Simulation summary

barium-doped tetragonal HfO2 (space group P42/nmc) with Ba on 6.25% of its cation sites and compensating vacancies on 3.12% of its O sites, clamped to the polar phase's (001) plane at -2% biaxial strain, in its own lowest orientation, one quasi-random Hf30Ba2O62 cell / r²SCAN+rVV10 (remark: the tetragonal cell is distorted, and is tetragonal only on average) / average AIM (Bader) charge of Ba: 1.54 e / average AIM (Bader) charge of Hf: 2.72 e / average AIM (Bader) charge of O: -1.37 e